First-principles data

In2O3 (amorphous), In atom (bonded to 5 O; to 6 O without the defect; 2.62 Å from the defect) at an O vacancy with one H 2.6 Å away (charge -1; as H on metal; the missing O was bonded to 4 In; the metals nearest to the vacant site are In at 1.8 Å, In at 2.1 Å, In at 2.3 Å, In at 3.0 Å and In at 3.9 Å) / r²SCAN (remark: not checked against measurements; a learned potential made the glass; it may ionize in a larger cell; metals trap two of the electrons, and in HSE06 such forms are almost never as stable as charge +1; without the cell's charged background, about 0.2 eV higher per unit of positive charge; with the core hole its sign may differ) / ΔE_B(In 1s, initial state) with respect to the pristine-film In average -0.25 eV / initial-state In 1s core-level shift (CLS) from the same atom's binding energy in the pristine structure -0.22 eV
Ge(001)-(2×1) slab with the remaining surface sites passivated by chlorine, band of the Ge-H stretch of GeH bonded to three Ge (one mode per cell) at the reacting site after the step SiH4(g) → SiH3* + H* (at the two atoms of one dimer (bare Ge and bare Ge)), 2.6 nm² per periodic cell / GGA-PBEsol (remark: not checked against measurements; the product may have lower forms) / I_IR per cell (E ⊥ surface) 3.2 km/mol
hydrolysis of the Si–H bond of the silicon cluster model Si(SiH3)3-H in water, 1 extra explicit H2O, pure water, direct path, no adduct / ωB97M-V/SMD//B3LYP-D4 (remark: this method missed its lab check) / electronic energy ΔE of the prereaction complex referenced to the free reactants -14.6 kJ/mol / relative electronic energy of the TS (Si-O formation, Si-H cleavage, 2 H transfers) vs. separated reactants 139.6 kJ/mol / ΔE_elec of the product complex vs. separated reactants -34.8 kJ/mol
SiH3CH3 on Co/Si-terminated CoSi(100) with preadsorbed acac (2.6 nm⁻²), 1.56 nm² cell, acac: acetylacetonate / optB88-vdW//rev-vdW-DF2 (remark: the same calculation in rev-vdW-DF2 missed its lab check on clean surfaces) / binding energy to the surface (negative if bound) -0.47 eV
β-Si3N4(0001) with 6.0 NH2/nm² and 6.0 NH/nm², band of the symmetric N-H stretch of weakly hydrogen-bonded NH2 bonded to Si (3 modes per cell) at the reacting site before the step N-H* + SiPh(OMe)3 → N-SiPh(OMe)2* + MeOH, 1.5 nm² per periodic cell / r2SCAN+rVV10 (remark: such values missed their lab check in r2SCAN+rVV10) / intensity-weighted harmonic frequency ΣI_iω_i/ΣI_i 3498 cm⁻¹ / vibrational wavenumber in the harmonic approximation with hydrogen exchanged for deuterium 2529 cm⁻¹
bare tetragonal SrTiO3(001), TiO2-ended, ordered monolayer of the amine C6H7N (R-NH2 → RNH2*, R = phenyl), 2.2 × 10¹⁴ molecules/cm², 2 per cell / rev-vdW-DF2 (remark: not checked against measurements) / reaction energy per molecule relative to the uncoated surface and gas-phase molecules (negative = favorable) -1.34 eV / monolayer formation energy per unit area from the uncoated surface and the gas (negative if favourable) -2.9 eV/nm²
amorphous In-Ga mixed oxide with a molar In-to-Ga ratio of 1:2, O atom (bonded to 1 In and 2 Ga; 3.32 Å from the defect) at an O vacancy (charge +2; the missing O was bonded to 3 Ga; nearest metals Ga at 2.2 Å, Ga at 2.6 Å, Ga at 2.6 Å, Ga at 3.1 Å and Ga at 3.2 Å) / HSE06 on r2SCAN geometries (remark: such values missed their lab check; a learned potential made the glass; includes a lasting rearrangement of the glass) / ¹⁷O quadrupolar coupling constant C_Q 5.44 MHz
reaction Al(CH3)2Cl* → Al(CH3)Cl* + CH3* on Al/Rh-terminated RhAl(110) precovered with 7.9 CH3 per nm², slab cell with a surface area of 1.01 nm² / r2SCAN+rVV10//rev-vdW-DF2 (remark: the same calculation in rev-vdW-DF2 missed its lab check on clean surfaces' barriers) / forward activation barrier from the adsorbed reactant 2.11 eV / E_TS relative to the gas-phase reactant 1.38 eV
an O vacancy with added F near the interface of amorphous SiO2 on β-Ga2O3(-201), 1.0 Å into the β-Ga2O3 from interface 1 / HSE (remark: one site in one model; not checked against measurements) / binding energy (positive if bound) relative to interstitial F 5.7 Å into the amorphous SiO2 (Fermi level at the VBM of β-Ga2O3) 0.31 eV / binding energy (positive if bound) relative to interstitial F 5.7 Å into the amorphous SiO2 (Fermi level at mid-gap of β-Ga2O3) 1.84 eV / binding energy (positive if bound) relative to interstitial F 5.7 Å into the amorphous SiO2 (Fermi level at the CBM of β-Ga2O3) 0.79 eV
InGaZnO4 (amorphous), O atom (of a hydroxyl; neighbours In at 2.10 Å (which has 6 O), In at 2.14 Å (5 O); H at 0.995 Å; 1.0 Å from the defect) at interstitial H (charge +1; as a hydroxyl; nearest metals Zn at 2.6 Å, In at 2.6 Å, Ga at 2.6 Å, In at 2.7 Å and Zn at 2.8 Å) / r2SCAN with a full core hole (remark: such values missed their lab check; a learned potential made the glass; includes a lasting rearrangement of the glass) / chemical shift of the O K absorption edge onset vs. the same atom with the defect absent 1.20 eV / O K-edge XANES centroid shift (same atom, with defect minus without) 1.03 eV
aluminum nitride, defect pair of Hf substituting for Al and Be substituting for Al (Hf(Al)–Be(Al)), ground-state configuration in each charge state / HSE (remark: not checked against measurements) / formation energy change ΔE_form at the VBM for defect charge -1 and a -1.5% hydrostatic change in cell volume 95 meV / formation energy change ΔE_form at the VBM for defect charge -1 and a +1.5% hydrostatic change in cell volume -97 meV / formation energy at -2% (001) biaxial strain relative to the unstrained crystal, charge state -1, Fermi level at the valence band maximum 438 meV / formation energy at +2% (001) biaxial strain relative to the unstrained crystal, charge state -1, Fermi level at the valence band maximum -526 meV / change in defect formation energy at -1% strain under uniaxial stress along [100] for charge state -1, most favorable orientation, Fermi level at the VBM 79 meV / change in defect formation energy at +1% strain under uniaxial stress along [100] for charge state -1, most favorable orientation, Fermi level at the VBM -101 meV
SiH2CH3* dissociation into CH3* and SiH2* on the Si/Ti-terminated Ti5Si3(0001) surface / optB88-vdW//rev-vdW-DF2 (remark: not checked against measurements; the program warned about an electronic state) / energy change of the surface reaction, each species adsorbed on its own -0.14 eV
HfN (Fm-3m), In migration by the interstitial mechanism / r²SCAN / Bader charge of In in the lowest-energy configuration -0.82 e / magnetic moment of In in the lowest-energy state 0 Bohr magnetons / ΔV_rel (ground state) 31.5 Å³ / shortest In-N distance in the lowest-energy state 2.02 Å / shortest In-Hf distance in the lowest-energy state 2.48 Å
diamond (carbon), defect pair of a C self-interstitial and As at a substitutional site (C(i)–As(C)), charge -1, Cs symmetry, local vibrational mode: the 2nd highest of 5 found about its light atoms / r²SCAN (remark: the defect has a further local mode, which wasn't calculated) / harmonic vibrational frequency shift on substituting ¹³C for the defect's ¹²C -38.4 cm⁻¹
Ru substituting for Ni at the (011) twin boundary in MnP-type NiSi, one solute atom per 0.66 nm² / RPBE (remark: not checked against measurements) / min E_seg vs. substitutional solute in bulk NiSi (E_seg < 0: segregation favored) -0.06 eV
amorphous In-Ga-Zn oxide (In:Ga:Zn = 1:2:1), O atom (bonded to 2 Ga and 1 Zn; 3.56 Å from the defect) at an O vacancy (charge +2; the missing O was bonded to 2 Ga and 1 Zn; nearest metals Ga at 1.9 Å, Zn at 2.3 Å, Ga at 2.6 Å, Zn at 3.2 Å and Zn at 3.2 Å) / LAK on r2SCAN geometries (remark: such values missed their lab check; a learned potential made the glass) / ¹⁷O quadrupolar coupling constant C_Q 4.96 MHz
cubic tantalum nitride (No. 225), free-standing 1.02 nm diameter [110] nanowire, wire stoichiometry Ta12N12, 24 atoms in the 1D unit cell, temperature 300 K, axial current flow / r²SCAN (remark: not checked against measurements; magnetic here, unlike the bulk, perhaps spuriously; another spin state competes) / ballistic conductance for a Fermi level shift of -0.2 eV 4.74 G₀ / ballistic conductance for a Fermi level shift of -0.1 eV 4.86 G₀ / ballistic conductance for a Fermi level shift of +0.1 eV 4.38 G₀ / ballistic conductance for a Fermi level shift of +0.2 eV 5.78 G₀
V_O carrying 2 extra H atoms near the Al2SiO5/GaN(0001) heterointerface, depth 0.8 Å in a-Al2SiO5 from interface 1 with the Ga face (0001) of GaN / HSE (remark: one site in one model; the passivant doesn't stay bonded at the defect; its depth differs with its charge; this method missed its lab check) / +4/+2 CTL relative to the GaN VBM 1.32 eV
Hf (P63/mmc), Be migration by the vacancy mechanism, on Hf's site, paired with a vacancy of Hf / optB86b-vdW on r2SCAN geometries (remark: the same calculation in r2SCAN missed its lab check on differences between solutes) / diffusion activation energy at the equilibrium vacancy concentration 3.15 eV / Q at fixed vacancy concentration 0.82 eV
a free-standing (001) film of 6 cation layers cut from monoclinic (P21/c) HfO2, 2×1 cell, bare, doped with 1 Be for Hf and 1 O vacancy per 53 Å² cell, dopants in the second cation layer / LDA on r2SCAN+rVV10 geometries (remark: the same calculation in r2SCAN+rVV10 missed its lab check; the doped film is only metastable with the dopants in the middle) / Be segregation energy relative to the film centre, negative when favourable -1.180 eV per Be
the reaction Hf(CH3O)(MeCp)2(CH3)* → Hf(cyclo[C(CH2)CHCHCHCH])(CH3O)(MeCp)(CH3)* + H* on Si-terminated HfSi(210) (axes b < c < a) / harmonic transition-state theory on rev-vdW-DF2 (remark: this method missed its lab check on barriers) / log10 of the forward rate coefficient in s⁻¹ at 200 °C 3.7 / log10 of the forward rate coefficient in s⁻¹ at 300 °C 5.3 / log10 of the forward rate coefficient in s⁻¹ at 400 °C 6.4 / base-10 logarithm of the reactive sticking coefficient at 300 °C -0.3
amorphous In-Ga-Zn-O (In:Ga:Zn = 2:3:1), O atom (bonded to 1 In and 2 Ga; 3.79 Å from the defect) at an O vacancy holding one H (charge -1; as H on metal; the missing O was bonded to 1 In and 2 Ga; nearest metals In at 1.8 Å, Ga at 1.8 Å, Ga at 2.4 Å, Zn at 2.8 Å and In at 2.9 Å) / HSE06 on r2SCAN geometries (remark: such values missed their lab check; a learned potential made the glass; metals trap two of the electrons, and in HSE06 such forms are almost never as stable as charge +1) / ¹⁷O quadrupolar coupling constant C_Q 6.08 MHz
V_O with added H near the a-HfO2/a-Al2O3 interface, 0.1 Å from interface 1 on the amorphous Al2O3 side / HISS (remark: one site in one model; the defect moves or rebonds away from this site; a lower structure may be missing; the passivant doesn't stay bonded at the defect; a nearby site is lower; a lower state of another sort isn't counted; includes a wider rearrangement of the stack; not checked against measurements) / hydrogen binding energy (positive when bound, relative to the free atom) for a charge-conserving reaction at q = +2 -0.33 eV
amorphous In-Ga oxide (In:Ga = 2:1), O atom (neighbours Ga at 1.89 Å (which has 4 O), Ga at 1.89 Å (4 O), In at 2.27 Å (5 O), In at 2.47 Å (6 O)), defect-free, quenched sample 1, 1 eV broadening, energy scale calibrated to ZnO's measured peak / r2SCAN with a full core hole (remark: not checked against measurements; a learned potential made the glass) / O K-edge absorption cross section at the 1st of 3 peaks 1.36 Mb / σ_abs at O K-edge peak 2 of 3 1.17 Mb / peak absorption cross section σ_peak at the oxygen K edge (3rd peak out of 3) 0.30 Mb
Q³ α-cristobalite SiO2(101) surface (4.9 SiOH nm⁻²), band of the bend of OH bonded to Si (mixed with the Si-O stretch of OH bonded to Si; motion of the slab's own bonds; the higher in wavenumber of 2 such; 4 modes per cell) at the reacting site before the step O-SiMe3* + BCl3 → O-BCl2* + SiMe3Cl (earlier: SiMe3(NMe2) binds at O-H and loses NMe2 as HNMe2), 1.6 nm² per periodic cell / GGA-PBEsol (remark: not checked against measurements) / I_IR per cell (E ⊥ surface) 47 km/mol
cathodic half-reaction [Cu(C6H5O3)(H2O)4]⁺ + e⁻ → [Cu(C6H5O3)(H2O)] + 3 H2O in aqueous medium, ligand, in any protonation state: maltolate / ωB97M-V/SMD//B3LYP-D4 with no outer waters and a literature proton hydration energy (remark: this method missed its lab check; the method's mean absolute error on like measurements is 0.49 V) / E⁰ vs. standard hydrogen electrode 0.29 V
gas-phase reaction PtF6 + HBr → PtBrF5 + HF / ωB97X-D3(BJ) / r(Pt–F) of the reacting bond in the first reactant 1.82 Å / first-reactant Mayer bond order for the Pt–F bond that undergoes reaction 0.93 / Hirshfeld partial charge on the Pt atom of the first reactant 1.05 e / second reactant's reacting H–Br bond length 1.42 Å / second-reactant Mayer bond order for the H–Br bond that undergoes reaction 0.99
In on Hf's site near the interface of amorphous HfO2 on amorphous In3GaZn2O8, 0.0 Å into the amorphous In3GaZn2O8 from interface 1, at a site bonded to 6 O, Fermi level at the VBM of amorphous In3GaZn2O8, against tetragonal In and hcp Hf / HSE (remark: one site in one model; a hybrid's energy for a metal is a doubtful reference; not checked against measurements) / defect formation energy E_f for q = +1 5.99 eV / defect formation energy E_f for q = 0 7.58 eV / defect formation energy E_f for q = -1 8.33 eV
hydroxylated α-Al2O3(0001), with 15.3 bridging OH per nm², ordered monolayer of the aminosilane C15H36N2Si (O-H* + R-SiMe2(NMe2) → O-SiMe2R* + HNMe2, R = 11-aminoundecyl), 2.56 molecules per nm², 2 per cell / optB88-vdW on rev-vdW-DF2 geometries (remark: not checked against measurements) / reaction energy per molecule relative to the uncoated surface and gas-phase molecules (negative = favorable) -1.49 eV
HCN adsorbed on Pt(111) / rev-vdW-DF2 / shortest C–Pt bond length between adsorbate and surface 2.03 Å / shortest N–Pt bond length between adsorbate and surface 2.02 Å / C–H bond length in the adsorbate 1.10 Å / C–N bond length in the adsorbate 1.25 Å
near-interface O vacancy with 2 N substituting for 2 adjacent O in model 2 of a-SiO2 on a-InGaZnO4, 0.5 Å from interface 2 on the amorphous InGaZnO4 side / HSE (remark: one site in one model; a metastable level; involves a charge at which two N have bonded as N2 or its anion; a nearby site is lower; a lower state of another sort isn't counted; the defect moves or rebonds away from this site; includes a wider rearrangement of the stack; an unsure charge correction; this method missed its lab check) / Fermi level above the amorphous InGaZnO4 VBM at which charge states +4 and +3 have equal formation energy 1.48 eV
ZrSiO4 (I41/amd), vacancy of Zr next to interstitial H, charge -1, atom: Zr with 7 O at 1.98 to 2.24 Å, 3.6 Å from the defect / r2SCAN ΔSCF (remark: such values missed their lab check, which had only other elements) / binding-energy shift of the Zr 3d photoemission peak from its position in the defect-free material -0.46 eV / initial-state Zr 3d binding-energy shift with respect to the pristine crystal -0.54 eV / core-hole screening component of the zirconium 3d XPS chemical shift vs. the defect-free crystal 0.08 eV